DFT results

cubic molybdenum (Mo) (Im-3m), [01-1]-oriented step edge, as found on vicinal surfaces inclined toward (111), on the (211) face, unreconstructed, one layer high, from the vicinal (322) surface with terraces 9.0 Å wide by LDA on rescaled PBEsol geometries (remark: the same calculation in r2SCAN+rVV10 missed its lab check; depends on the convention for the terraces' area, here their perpendicular projection) → step formation energy E_step per unit cell along the step 354 meV, ledge energy per unit length 80.4 meV/Å
NiAl (Pm-3m), step along [001] on the (110) surface, unreconstructed, one layer high, from the vicinal (210) surface with terraces 6.1 Å wide, second lowest-energy edge termination in PBEsol at midway chemical potentials, whose least coordinated atom is Ni with 8 neighbours, with 0.5 fewer Al atoms per period than the crystal and its terraces would have by GGA-PBEsol (remark: the same calculation in r2SCAN+rVV10 missed its lab check) → ledge energy per edge period with μ at the mean of its pure-element bounds 927 meV, E_step per unit length (μ midway between the pure-element limits) 323.8 meV/Å, E_step per period (Ni-rich, μ_Ni = μ of pure Ni) 587 meV, E_step per period (Al-rich, μ_Al = μ of pure Al) 1267 meV
cobalt disilicide (CoSi2), close-packed B-type step (triangular microfacet) on the (111) surface, fluorite structure, unreconstructed, terrace ending in a whole Si-Co-Si layer, one layer high, from the vicinal (331) surface with terraces 7.6 Å wide, third lowest-energy edge termination in PBEsol at midway chemical potentials, whose least coordinated atom is Co with 4 neighbours, with 1 fewer Si atom per period than the crystal and its terraces would have by GGA-PBEsol (remark: the same calculation in r2SCAN+rVV10 missed its lab check) → ledge energy per edge period with μ at the mean of its pure-element bounds 1645 meV, E_step per unit length (μ midway between the pure-element limits) 437.8 meV/Å, E_step per period (Co-rich, μ_Co = μ of pure Co) 1207 meV, E_step per period (Si-rich, μ_Si = μ of pure Si) 2083 meV
nickel disilicide (NiSi2), A-type step on the (111) surface, fluorite structure, unreconstructed, terrace ending in a whole Si-Ni-Si layer, one layer high, from the vicinal (335) surface with terraces 12.1 Å wide, second lowest-energy edge termination in PBEsol at midway chemical potentials, whose least coordinated atom is Si with 5 neighbours, with 1 more Si atom per period than the crystal and its terraces would have by r2SCAN+rVV10 on rescaled PBEsol geometries (remark: this method missed its lab check) → ledge energy per edge period with μ at the mean of its pure-element bounds 1065 meV, E_step per unit length (μ midway between the pure-element limits) 280.0 meV/Å, E_step per period (Ni-rich, μ_Ni = μ of pure Ni) 1336 meV, E_step per period (Si-rich, μ_Si = μ of pure Si) 793 meV